Computed values

When La$_{3}$CuAu$_{2}$In$_{3}$ (P-62m, #189) is calculated with DFT-r2SCAN, the principal EFG component V$_{zz}$ at the Au site is 26.5 ×10²¹ V/m² and the EFG asymmetry parameter η at the Au site is 0.00.